{"compound": "Ag2CdGeS4", "space_group": "Pna2_1", "method": "AMSET without the carriers' screening of phonons (r2SCAN's bands fitted to HSE06's, with spin-orbit coupling)", "share of polar phonons in the pure crystal's scattering of holes at 600 K [%]": 91, "ratio of the best axis's peak power factor with holes at 600 K by AMSET to the worst axis's at that doping": 1.4, "peak power factor with holes at 600 K by AMSET along the best axis [μW/(cm K²)]": 4.8, "conductivity with 10¹⁹ holes per cm³ at 600 K by AMSET [S/cm]": 4, "mobility with 10¹⁹ holes per cm³ at 600 K by AMSET [cm²/(V s)]": 3}
{"compound": "chalcopyrite silver aluminium telluride", "method": "r2SCAN meta-GGA", "Debye mean of the sound speeds [km/s]": 2.02, "highest sound speed in any direction [km/s]": 3.87, "lowest sound speed in any direction [km/s]": 1.41, "acoustic impedance of a polycrystal [MRayl]": 19.3, "least lattice thermal conductivity at 300 K by Cahill's model [W/(m K)]": 0.40}
{"compound": "GdTiSbO6", "space_group": "P312", "method": "r2SCAN+U", "volume [Å³/atom]": 12.8}
{"compound": "Ga2GeSe", "space_group": "I-42d", "system": "(110) surface", "method": "r2SCAN+rVV10", "ionization potential [eV]": 5.07}
{"compound": "yttrium platinum germanide (YPt3Ge)", "space_group": "P4mm", "method": "r2SCAN+rVV10", "bulk modulus [GPa]": 136}
{"compound": "SrFeP2O7", "space_group": "P21/c", "method": "r2SCAN+U", "largest atomic moment [μB]": 3.40, "magnetisation [T]": 0.00, "lead of parallel spins over the best other order [meV per magnetic atom]": -1}
{"compound": "calcium zirconium oxide (Ca4ZrO6)", "space_group": "R-3c", "method": "r2SCAN meta-GGA", "density [g/cm³]": 3.82, "energy above competing phases [meV/atom]": 139, "cohesive energy [eV/atom]": 6.08}
{"compound": "Nd3Cu4Si4", "space_group": "Immm", "method": "phonons alone in r2SCAN, at 300 K", "mean free path of electrons at 300 K in r2SCAN [nm]": 7.2}
{"compound": "manganese(III) arsenate", "space_group": "P2_1/c", "method": "r2SCAN+U", "free path beyond which half of the heat is carried at 300 K by the Boltzmann equation in r2SCAN+U [nm]": 11.4, "share of the heat-carrying phonons' scattering that is by four-phonon collisions at 300 K by the Boltzmann equation in r2SCAN+U [%]": 16.4}
{"compound": "Nd2Mg7 intermetallic", "space_group": "R-3m", "method": "r2SCAN+rVV10", "formation energy [eV/atom]": -0.07}
{"compound": "indium aluminum phosphide (InAl2P3)", "space_group": "Cmc2_1", "system": "wavelength: 213, thickness: 1200, diameter: 40, bias: 3, gap: HSE06, bands: semilocal", "method": "AMSET (on r2SCAN's bands)", "mobility of electrons in the photodiode [cm²/(V s)]": 228.0, "mobility of holes in the photodiode [cm²/(V s)]": 62.8}
{"compound": "yttrium indium oxide (Y6In2O)", "space_group": "Fm-3m", "method": "r2SCAN meta-GGA", "formation energy [eV/atom]": -0.99}